r2SCAN+rVV10 run on OH-terminated amorphous HfO2 (6.7 OH nm⁻²), reaction C8H11O3Si* + H2O → C8H12O3Si + OH* at a full inhibitor layer of trimethoxy(phenyl)silane (bound by SiPh(OMe)3 + H* → SiC8H11O2* + CH4O; 2.5 per nm²), cell footprint 1.19 nm² (remark: an unconfirmed saddle; one patch of a glass that a learned potential made) finished: d_TS(H–O) of the bond formed in the reaction = 1.13 Å, d_TS(O–Hf) of the bond formed in the reaction = 2.17 Å, d_TS(O–H) of the bond cleaved in the reaction = 1.25 Å, shorter of the two scissile oxygen–hafnium bond distances at the transition state = 2.48 Å, oxygen–hafnium distance in the transition state for the longer of the two such bonds broken in the reaction = 2.80 Å, TS imaginary frequency (lower bound) = 65 cm⁻¹